When BiSbGeO<sub>5</sub> (space group Cm, no. 8) is calculated with WC (remark: doubtful: it includes the strain energy of another functional's geometry), the energy of mixing from Bi2GeO5 and Sb2GeO5 in the Cmc21 structure is 3.691 meV/atom. We ran r²SCAN on BiSb<sub>3</sub>Ge<sub>2</sub>O<sub>10</sub> (space group P1, no. 1) (remark: doubtful: the cell and its end members may not have kept one structure) and found that its energy of mixing from Bi2GeO5 and Sb2GeO5 in the Cmc21 structure is -5.395 meV/atom.